DFT results

| formula | symmetry | functional | result |
|---|---|---|---|
| Tl2VSe2F | P21/m | r2SCAN | mean spins with what they induce (V) 2 μB |
| Al5 Ir4 Ta1 | #123 | r2SCAN | interband ε2 (3 eV) 13; interband ε2 (5 eV) 8.9 |
| Ba1 Cl4 Pt1 | #119 | r²SCAN + SOC | valence spin splitting 27 meV; valence spin splitting coefficient α 0.14 eV Å; conduction spin splitting 32 meV |
| Hf4 Pd1 Zn3 | #123 | r2SCAN | interband ε2 (3 eV) 13; interband ε2 (5 eV) 8.7 |
| C14H8CuN8 | Cc | r²SCAN+rVV10 | field gradient Vzz (Cu) -13.8 ×10²¹ V/m²; field gradient's asymmetry (Cu) 0.62; quadrupole coupling size (Cu) 73.3 MHz; highest NQR line (Cu) 38.9 MHz |
| Co1 Cr4 Mn1 S8 | #216 | r2SCAN | mean Bader basin volume (Co) 13.4 Å³; mean Bader basin volume (Mn) 13.6 Å³; mean Bader basin volume (Cr) 9.7 Å³; mean Bader basin volume (S) 23.2 Å³ |
| F3 In1 Sn1 | #36 | r²SCAN + SOC | r2SCAN gap with the coupling 2.61 eV |
| Cl1 Rb1 Se2 Th1 | #11 | r²SCAN+rVV10 | energy above hull 62 meV/atom; cohesive energy 4.85 eV/atom; density 4.84 g/cm³; formation energy with spin-orbit coupling -2.073 eV/atom |
| Lu2Zn17 | P63/mmc | r2SCAN | plasma frequency 4.14 eV; rms Fermi velocity 6.49 ×10⁵ m/s; resistivity times mean free path 20.1 ×10⁻¹⁶ Ω m²; lowest plasma frequency 4.08 eV; highest plasma frequency 4.25 eV; resistivity times mean free path along best axis 19.4 ×10⁻¹⁶ Ω m² |
| Ca1 Cu1 S1 Se2 Y1 | #63 | r2SCAN | distance to the next valence band 0.00 eV |
| C1 S1 Sc4 | #74 | r2SCAN | interband ε2 (3 eV) 7.9; interband ε2 (5 eV) 6.5 |
| Cs1 Gd1 O8 W2 | #164 | r2SCAN | electron density of states mass 1.5 m_e; effective density of conduction states at 300 K 4.5e+19 per cm³; distance to the next conduction band of its spin 0.00 eV; distance to the conduction bottom of the other spin 0.20 eV; hole mass 7.3 m_e; hole density of states mass 15 m_e |
| Ba1 Bi1 Ga1 | #186 | r²SCAN+rVV10 | formation energy -0.70 eV/atom |
| Cu4 Ni1 Zn1 | #12 | r2SCAN | formation energy -0.04 eV/atom |
| Ca2Pt3Al | R-3m | r2SCAN | elastic constant (C11) 229 GPa; elastic constant (C12) 73.4 GPa; elastic constant (C13) 73.6 GPa; elastic constant (C33) 224 GPa; elastic constant (C44) 36.2 GPa; elastic constant (C14) 5.9 GPa |
| Nb3Mo | P4/mmm | r2SCAN | width of hyperbolic range 0.00 eV; mean interband ε2 from 800 to 2500 nm 21 |